Relaxed structures from a DFT study of Si on P's site at the Ga core of the 90° Shockley partial in GaP (F-43m)

They can include metastable forms and reference structures, such as a clean host or a free molecule. Learned potentials proposed many of the starting structures, and made any amorphous part.

The defect in the dipole's cell (Ga288P287Si, charge -1), relaxed in r2SCAN:
576
Lattice="18.8726 -18.9398 0.0166 21.1277 18.9398 -0.0294 0 0 15.4207" pbc="T T T"
P 19.671 -16.177 0.024
Ga 21.872 -15.378 0.017
P 15.082 -13.015 0.02
P 21.766 -13.017 0.013
Ga 17.311 -12.223 0.018
Ga 23.963 -12.202 0.011
P 10.559 -9.875 0.018
P 17.277 -9.855 0.015
P 23.93 -9.849 0.008
Ga 12.796 -9.055 0.009
Ga 19.507 -9.07 0.011
P 19.536 -6.705 0.013
P 26.159 -6.712 0.001
Ga 8.261 -5.903 0.008
Ga 15.08 -5.893 0.018
Ga 21.767 -5.915 0.006
Ga 28.378 -5.95 0.01
P 21.882 -3.55 0.003
P 28.442 -3.589 -0.004
P 34.837 -3.631 -0.004
P 15.184 -3.525 0.033
Ga 3.653 -2.776 0.007
Ga 17.459 -2.751 0.023
Ga 1.096 0.399 0.033
Ga 20.012 0.406 0.017
P 34.1 2.709 0.017
P 20.322 2.759 0.008
P 13.817 2.894 -0.002
Ga 16.008 3.624 0.004
Ga 22.574 3.555 -0.004
Ga 36.322 3.558 0.003
P 29.436 5.849 0.016
P 22.68 5.916 -0.001
P 16.074 5.965 0.004
Ga 18.283 6.733 0
Ga 24.927 6.688 -0.002
Ga 31.684 6.669 -0.002
P 11.671 9.072 -0.016
P 18.294 9.084 0.003
P 24.954 9.056 -0.004
Ga 13.881 9.838 0.016
Ga 27.192 9.842 0.002
Ga 20.506 9.866 -0.004
P 13.852 12.177 0.047
P 20.462 12.224 -0.004
P 27.161 12.214 -0.013
Ga 16.051 12.966 -0.006
Ga 22.677 13.008 -0.011
P 22.569 15.368 -0.016
Ga 18.132 16.155 -0.01
P 3.334 -0.414 0.052
P 17.76 -0.397 0.055
Ga 29.434 3.456 0.05
Ga 30.671 -2.884 0.175
Ga 13.352 0.604 0.235
P 31.284 -0.597 0.693
Ga 11.105 0.641 1.234
P 33.32 -0.589 1.68
P 11.703 -3.413 1.844
P 27.67 -0.462 1.811
P 10.578 2.895 1.794
Ga 18.559 -15.374 1.949
P 18.439 -13.014 1.942
P 25.069 -13.014 1.925
Ga 13.915 -12.262 1.946
Ga 20.655 -12.227 1.937
P 13.907 -9.871 1.94
P 20.616 -9.866 1.935
P 27.224 -9.86 1.922
Ga 9.438 -9.056 1.946
Ga 16.149 -9.071 1.944
Ga 22.83 -9.072 1.933
Ga 29.441 -9.124 1.925
P 29.428 -6.797 1.928
P 9.439 -6.664 1.931
P 22.853 -6.715 1.93
Ga 18.431 -5.915 1.942
Ga 25.07 -5.932 1.924
Ga 11.686 -5.81 1.891
P 4.806 -3.566 1.939
P 25.157 -3.573 1.912
P 18.549 -3.548 1.949
Ga 33.752 -2.908 1.938
Ga 7.037 -2.764 1.947
Ga 20.803 -2.751 1.929
Ga 27.377 -2.819 1.915
Ga 14.046 -2.701 1.941
P 21.118 -0.397 1.918
Ga 23.397 0.399 1.861
Ga 37.781 0.407 1.924
P 4.115 2.756 1.926
P 17.017 2.768 1.943
P 23.694 2.751 1.909
Ga 32.845 3.415 1.933
Ga 25.988 3.499 1.91
Ga 6.3 3.571 1.891
Ga 19.246 3.559 1.938
Ga 12.732 3.729 1.88
P 32.798 5.826 1.922
P 19.352 5.921 1.933
P 26.056 5.878 1.918
P 12.775 6.041 1.92
Ga 8.382 6.743 1.885
Ga 14.993 6.749 1.931
Ga 21.579 6.708 1.929
Ga 28.314 6.653 1.949
P 28.331 9.044 1.929
P 14.99 9.085 1.943
P 21.607 9.071 1.928
Ga 17.193 9.868 1.934
Ga 23.835 9.852 1.925
P 17.147 12.217 1.937
P 23.8 12.218 1.92
Ga 19.347 13.009 1.926
Ga 26.028 13.007 1.917
P 19.239 15.366 1.922
Ga 21.433 16.165 1.913
P 21.144 18.53 1.919
P 16.345 -16.172 1.951
P 16.183 -6.694 1.95
Ga 31.628 -6.048 2.02
P 6.727 -0.398 1.99
Ga 4.448 0.398 1.963
Ga 16.726 0.41 2.006
P 30.49 2.648 2.028
P 31.59 -3.72 2.125
P 14.475 -0.362 2.06
Ga 29.837 0.351 2.273
Si 10.564 -0.291 3.471
Ga 26.616 0.347 3.742
Ga 26.117 -9.105 3.85
P 12.8 -6.639 3.84
P 28.323 -3.763 3.831
P 21.878 -3.56 3.85
Ga 24.108 -2.768 3.84
Ga 10.543 -2.666 3.798
P 24.384 -0.413 3.819
P 36.621 -0.411 3.787
Ga 34.316 0.377 3.791
Ga 7.934 0.486 3.826
P 34.062 2.732 3.846
P 7.402 2.801 3.826
P 13.714 2.85 3.834
Ga 22.591 3.543 3.846
Ga 36.307 3.543 3.838
Ga 9.55 3.665 3.76
P 22.691 5.91 3.849
P 9.493 5.998 3.811
Ga 24.938 6.682 3.848
P 24.964 9.056 3.848
P 27.184 12.229 3.843
Ga 22.67 13.005 3.848
P 22.559 15.366 3.843
Ga 18.119 16.173 3.843
P 19.677 -16.179 3.873
Ga 21.881 -15.384 3.865
P 15.074 -13.029 3.869
P 21.761 -13.027 3.863
Ga 17.305 -12.234 3.867
Ga 23.964 -12.238 3.853
P 10.557 -9.881 3.872
P 17.276 -9.866 3.865
P 23.914 -9.886 3.856
Ga 19.505 -9.079 3.862
Ga 12.787 -9.036 3.859
P 26.111 -6.769 3.852
P 19.538 -6.715 3.861
Ga 28.331 -6.077 3.854
Ga 8.292 -5.879 3.865
Ga 15.064 -5.875 3.875
Ga 21.763 -5.92 3.855
P 34.826 -3.598 3.897
P 8.264 -3.503 3.856
P 15.147 -3.499 3.887
Ga 3.643 -2.783 3.864
Ga 17.443 -2.742 3.873
P 3.341 -0.42 3.859
P 17.776 -0.389 3.929
Ga 1.096 0.398 3.862
Ga 20.049 0.402 3.87
Ga 13.332 0.521 3.93
P 27.081 2.692 3.857
P 20.337 2.757 3.856
Ga 15.957 3.577 3.864
P 29.427 5.849 3.9
P 16.044 5.935 3.866
Ga 18.262 6.715 3.861
Ga 31.682 6.66 3.857
Ga 11.689 6.775 3.851
P 11.67 9.099 3.854
P 18.282 9.073 3.864
Ga 13.891 9.828 3.88
Ga 27.202 9.849 3.855
Ga 20.497 9.861 3.857
P 13.863 12.155 3.914
P 20.454 12.221 3.857
Ga 16.042 12.989 3.872
Ga 30.448 -2.907 4.038
Ga 29.413 3.459 3.955
P 29.892 -0.601 4.467
P 27.834 -0.611 5.501
Ga 10.53 0.661 5.616
P 6.726 -0.381 5.715
Ga 4.456 0.397 5.744
Ga 8.385 6.743 5.745
P 21.128 18.539 5.745
P 16.314 -16.178 5.8
Ga 18.539 -15.387 5.795
P 18.427 -13.023 5.796
P 25.071 -13.012 5.779
Ga 13.95 -12.222 5.798
Ga 20.645 -12.238 5.789
P 20.605 -9.875 5.79
P 27.222 -9.86 5.777
P 13.924 -9.845 5.783
Ga 9.439 -9.065 5.806
Ga 16.163 -9.063 5.791
Ga 22.818 -9.083 5.78
Ga 29.436 -9.104 5.799
P 29.416 -6.779 5.803
P 9.438 -6.672 5.797
P 16.196 -6.694 5.787
P 22.836 -6.727 5.782
Ga 25.051 -5.955 5.779
Ga 31.62 -6.017 5.847
Ga 18.44 -5.916 5.788
Ga 11.686 -5.834 5.781
P 4.814 -3.564 5.788
P 18.56 -3.554 5.784
P 25.123 -3.603 5.772
P 11.705 -3.439 5.752
Ga 27.346 -2.917 5.757
Ga 20.811 -2.758 5.78
Ga 33.702 -2.801 5.816
Ga 7.041 -2.749 5.768
Ga 14.021 -2.675 5.817
P 21.126 -0.405 5.783
P 33.435 -0.443 5.771
Ga 16.618 0.42 5.832
Ga 23.371 0.399 5.771
Ga 37.713 0.396 5.751
P 4.123 2.755 5.766
P 17.009 2.769 5.793
P 23.683 2.753 5.777
P 10.573 2.956 5.761
Ga 25.964 3.517 5.772
Ga 32.927 3.533 5.811
Ga 6.306 3.575 5.764
Ga 19.249 3.551 5.781
Ga 12.788 3.685 5.802
P 19.355 5.917 5.784
P 26.049 5.89 5.781
P 32.85 5.905 5.784
P 12.773 6.011 5.784
Ga 14.989 6.746 5.802
Ga 21.584 6.703 5.778
Ga 28.306 6.667 5.817
P 14.986 9.085 5.813
P 21.612 9.068 5.78
P 28.328 9.052 5.79
Ga 23.841 9.849 5.777
Ga 17.19 9.872 5.793
P 17.143 12.222 5.8
P 23.806 12.218 5.773
Ga 19.342 13.025 5.782
Ga 26.034 13.007 5.77
P 19.232 15.384 5.778
Ga 21.429 16.177 5.768
P 31.574 -3.692 5.905
P 14.269 -0.301 5.939
P 30.698 2.703 5.863
Ga 31.261 0.391 6.083
Ga 10.43 -2.731 7.641
P 9.843 -0.403 7.553
P 24.521 -0.413 7.638
Ga 26.89 0.338 7.57
P 19.672 -16.182 7.715
Ga 21.874 -15.391 7.709
P 15.078 -13.019 7.729
P 21.761 -13.03 7.711
Ga 17.306 -12.227 7.726
Ga 23.955 -12.216 7.697
P 10.561 -9.88 7.736
P 17.274 -9.858 7.723
P 23.912 -9.869 7.705
Ga 12.798 -9.062 7.716
Ga 19.503 -9.073 7.719
Ga 26.118 -9.091 7.702
P 26.112 -6.755 7.709
P 12.829 -6.679 7.69
P 19.533 -6.708 7.72
Ga 28.319 -6.013 7.727
Ga 8.268 -5.903 7.725
Ga 15.084 -5.896 7.712
Ga 21.763 -5.918 7.713
P 28.359 -3.697 7.713
P 21.879 -3.555 7.71
P 34.799 -3.58 7.748
P 8.189 -3.534 7.721
P 15.194 -3.527 7.699
Ga 3.672 -2.762 7.72
Ga 17.471 -2.752 7.71
Ga 24.111 -2.75 7.698
P 3.41 -0.395 7.704
P 17.789 -0.399 7.704
P 36.695 -0.406 7.701
Ga 1.126 0.396 7.693
Ga 7.63 0.416 7.726
Ga 20.037 0.403 7.69
P 27.129 2.701 7.668
P 34.081 2.715 7.727
P 7.365 2.786 7.701
P 20.332 2.758 7.709
P 13.835 2.913 7.735
Ga 16.026 3.635 7.732
Ga 22.584 3.551 7.702
Ga 36.3 3.55 7.711
Ga 9.504 3.687 7.708
P 29.444 5.83 7.733
P 22.687 5.915 7.708
P 9.472 6.013 7.686
P 16.084 5.975 7.727
Ga 18.291 6.742 7.715
Ga 24.934 6.685 7.709
Ga 31.686 6.662 7.721
Ga 11.684 6.759 7.714
P 11.671 9.086 7.706
P 18.3 9.094 7.716
P 24.96 9.056 7.708
Ga 27.197 9.843 7.717
Ga 13.878 9.861 7.74
Ga 20.512 9.878 7.708
P 20.468 12.237 7.705
P 27.168 12.218 7.705
Ga 16.027 13.014 7.723
Ga 22.684 13.021 7.7
P 22.582 15.384 7.691
Ga 18.102 16.177 7.706
Ga 30.532 -2.857 7.831
P 30.19 -0.594 7.823
Ga 34.418 0.336 7.791
Ga 29.447 3.424 7.77
P 13.838 12.201 7.77
Ga 13.386 0.619 7.993
Ga 11.202 0.617 9.135
P 11.778 -3.449 9.524
Ga 18.553 -15.378 9.647
P 18.439 -13.016 9.647
P 25.051 -12.978 9.623
Ga 20.653 -12.231 9.641
P 13.911 -9.87 9.65
P 20.61 -9.869 9.643
P 27.219 -9.837 9.632
Ga 22.823 -9.079 9.638
Ga 29.443 -9.107 9.647
P 29.43 -6.785 9.641
P 22.84 -6.721 9.641
P 9.451 -6.65 9.65
Ga 18.431 -5.912 9.648
Ga 25.054 -5.937 9.635
Ga 11.709 -5.839 9.597
P 25.137 -3.583 9.63
Ga 20.801 -2.751 9.635
Ga 27.352 -2.818 9.622
Ga 14.121 -2.701 9.627
P 27.65 -0.471 9.614
P 21.108 -0.396 9.621
Ga 23.387 0.392 9.563
Ga 37.796 0.401 9.606
P 23.699 2.747 9.619
P 4.088 2.757 9.628
P 10.574 2.861 9.587
Ga 25.996 3.493 9.616
Ga 6.247 3.619 9.604
Ga 19.268 3.564 9.644
Ga 12.737 3.705 9.637
P 32.807 5.822 9.642
P 19.367 5.925 9.641
P 26.062 5.876 9.628
P 12.776 6.026 9.65
Ga 21.59 6.716 9.636
Ga 8.368 6.774 9.605
P 28.339 9.043 9.644
P 21.617 9.08 9.635
Ga 17.191 9.876 9.643
Ga 23.845 9.866 9.633
P 17.145 12.225 9.641
P 23.815 12.234 9.63
Ga 19.345 13.02 9.632
Ga 26.044 13.032 9.633
P 19.239 15.374 9.622
Ga 21.432 16.171 9.613
P 21.168 18.536 9.585
P 16.342 -16.174 9.653
Ga 13.918 -12.261 9.659
Ga 9.442 -9.05 9.663
Ga 16.151 -9.068 9.652
P 16.183 -6.69 9.654
Ga 31.608 -5.945 9.718
P 4.834 -3.539 9.656
P 18.547 -3.544 9.651
Ga 7.064 -2.699 9.679
Ga 33.732 -2.704 9.679
P 14.638 -0.382 9.708
P 33.255 -0.426 9.661
Ga 4.473 0.402 9.666
Ga 16.832 0.405 9.674
P 30.533 2.619 9.743
P 17.053 2.769 9.651
Ga 32.869 3.405 9.667
Ga 28.324 6.643 9.662
Ga 14.991 6.751 9.652
P 14.987 9.09 9.658
P 31.573 -3.605 9.784
P 6.758 -0.336 9.759
Ga 29.962 0.291 9.929
P 11.354 -0.367 11.288
Ga 34.496 0.36 11.43
P 28.324 -3.758 11.538
Ga 10.749 -2.661 11.495
P 3.317 -0.412 11.544
P 24.338 -0.414 11.549
P 36.762 -0.4 11.549
Ga 1.089 0.399 11.546
Ga 26.553 0.36 11.46
P 13.758 2.776 11.541
P 7.294 2.894 11.543
Ga 22.598 3.551 11.55
Ga 9.48 3.691 11.511
P 9.474 6.023 11.518
P 22.557 15.367 11.545
P 19.661 -16.178 11.578
Ga 21.86 -15.38 11.575
P 15.09 -13.017 11.581
P 21.753 -13.023 11.572
Ga 17.315 -12.224 11.576
Ga 23.951 -12.225 11.565
P 10.56 -9.883 11.585
P 17.28 -9.857 11.577
P 23.909 -9.875 11.567
Ga 19.508 -9.074 11.573
Ga 26.111 -9.092 11.56
Ga 12.792 -9.04 11.572
P 26.109 -6.76 11.563
P 19.533 -6.709 11.575
P 12.81 -6.644 11.557
Ga 28.331 -6.068 11.563
Ga 15.072 -5.876 11.585
Ga 21.76 -5.92 11.569
Ga 8.336 -5.792 11.579
P 21.866 -3.558 11.568
P 34.84 -3.587 11.571
P 15.167 -3.502 11.6
P 8.359 -3.373 11.576
Ga 3.636 -2.774 11.569
Ga 24.096 -2.771 11.555
Ga 17.458 -2.738 11.585
P 17.807 -0.389 11.641
Ga 13.553 0.397 11.629
Ga 20.062 0.404 11.583
P 27.076 2.691 11.574
P 34.106 2.723 11.575
P 20.35 2.761 11.567
Ga 15.964 3.562 11.571
Ga 36.321 3.556 11.553
P 29.436 5.823 11.614
P 16.052 5.922 11.573
P 22.7 5.92 11.557
Ga 18.265 6.71 11.566
Ga 24.946 6.7 11.551
Ga 31.686 6.655 11.567
Ga 11.68 6.773 11.571
P 11.67 9.102 11.569
P 18.286 9.067 11.565
P 24.979 9.078 11.555
Ga 13.884 9.856 11.583
Ga 20.498 9.861 11.562
Ga 27.222 9.882 11.562
P 13.857 12.192 11.599
P 20.457 12.22 11.558
P 27.221 12.275 11.554
Ga 16.045 13.007 11.57
Ga 22.67 13.007 11.554
Ga 18.137 16.179 11.553
Ga 30.448 -2.896 11.742
Ga 29.427 3.416 11.657
Ga 7.748 0.587 11.758
P 29.905 -0.603 12.288
Ga 9.947 0.593 12.857
P 27.823 -0.6 13.195
P 33.514 -0.437 13.409
P 10.532 2.834 13.399
P 16.334 -16.173 13.518
Ga 18.549 -15.377 13.513
P 18.436 -13.014 13.509
P 25.049 -12.979 13.504
Ga 13.954 -12.221 13.507
Ga 20.652 -12.229 13.505
P 20.61 -9.867 13.504
P 13.926 -9.843 13.499
P 27.221 -9.839 13.486
Ga 9.44 -9.052 13.508
Ga 16.164 -9.058 13.505
Ga 22.825 -9.078 13.499
Ga 29.438 -9.091 13.509
P 29.433 -6.761 13.509
P 9.447 -6.654 13.504
P 16.192 -6.688 13.507
P 22.843 -6.722 13.498
Ga 25.06 -5.951 13.493
Ga 18.437 -5.911 13.505
Ga 11.7 -5.831 13.5
P 4.802 -3.57 13.489
P 25.133 -3.6 13.487
P 18.551 -3.548 13.511
P 11.751 -3.437 13.503
Ga 27.353 -2.902 13.45
Ga 20.801 -2.754 13.5
Ga 33.752 -2.801 13.491
Ga 7.016 -2.715 13.476
Ga 14.067 -2.68 13.549
P 6.485 -0.395 13.49
P 21.097 -0.399 13.52
Ga 4.302 0.394 13.503
Ga 23.333 0.412 13.487
Ga 37.818 0.408 13.468
P 4.075 2.762 13.489
P 17.026 2.764 13.503
P 23.674 2.762 13.49
Ga 25.952 3.538 13.469
Ga 32.956 3.526 13.508
Ga 6.246 3.614 13.489
Ga 12.731 3.597 13.466
Ga 19.255 3.552 13.491
P 12.76 5.949 13.478
P 19.359 5.917 13.493
P 26.045 5.906 13.488
P 32.854 5.898 13.495
Ga 14.968 6.722 13.496
Ga 21.585 6.705 13.485
Ga 28.306 6.673 13.511
Ga 8.37 6.764 13.452
P 14.977 9.069 13.505
P 21.611 9.068 13.487
P 28.331 9.061 13.495
Ga 23.84 9.85 13.483
Ga 17.187 9.851 13.492
P 17.15 12.199 13.487
P 23.802 12.215 13.479
Ga 19.347 13.01 13.488
Ga 26.028 13.01 13.474
P 19.245 15.367 13.481
Ga 21.437 16.17 13.478
P 21.189 18.539 13.472
Ga 31.641 -6.008 13.552
P 31.613 -3.673 13.605
Ga 16.671 0.412 13.565
P 30.713 2.684 13.606
P 14.381 -0.325 13.684
Ga 31.341 0.382 13.867
P 9.783 -0.377 15.03
Ga 26.833 0.378 15.245
Ga 10.396 -2.672 15.338
P 24.514 -0.406 15.333
Ga 34.553 0.359 15.325
Ga 9.487 3.665 15.316
Ga 26.141 -9.063 15.419
P 12.824 -6.671 15.417
P 8.176 -3.54 15.411
Ga 24.117 -2.753 15.406
P 36.775 -0.416 15.402
Ga 7.588 0.372 15.386
P 27.114 2.724 15.368
P 7.35 2.759 15.381
P 9.465 5.996 15.367
Ga 11.677 6.741 15.393
